DFT results

compound	space group	case	theory	remark	result
isolated Ni atom dissolved in a-SiOₓ of composition x = 1.5	-	q = +1, average of the lowest-energy sites of the cells	DFT-r2SCAN	this method missed its lab check; the glass is a bond-switching model	separation of the nickel atom from its closest neighbor 2.06 Å
Ni_i in amorphous LaAlO₃	-	q = +1, average of the lowest-energy sites of the cells	DFT-r2SCAN	this method missed its lab check; a learned potential made the glass	separation of the nickel atom from its closest neighbor 1.99 Å
silicon carbide (SiC)	P6₃mc	nickel interstitial at the 90-degree Si-core basal-plane Shockley partial, 4H polytype, Burgers vector 1/3⟨1-100⟩, line along ⟨11-20⟩, glide plane (0001), core structure: glide set, with the single-period reconstruction, one defect per 12.3 Å of line	DFT-r2SCAN	-	nearest-neighbor distance of Ni in bulk, q = 0 1.98 Å; q_Löwdin(Ni), bulk, defect charge 0 0.68 e; defect-induced volume change upon relaxation in the bulk, charge 0 8.6 Å³
an extra Ni atom in amorphous SiOCN with 11% H	-	charge 0, mean over cells' lowest sites	DFT-r2SCAN	this method missed its lab check; the glass is a bond-switching model	separation of the nickel atom from its closest neighbor 1.88 Å
Ni_i in amorphous Si₄O₅N₂	-	q = 0, average of the lowest-energy sites of the cells	DFT-r2SCAN	this method missed its lab check; a learned potential made the glass	separation of the nickel atom from its closest neighbor 1.84 Å
Ni_i in amorphous Al₂SiO₅	-	q = +3, average of the lowest-energy sites of the cells	DFT-r2SCAN	this method missed its lab check; a learned potential made the glass	separation of the nickel atom from its closest neighbor 1.83 Å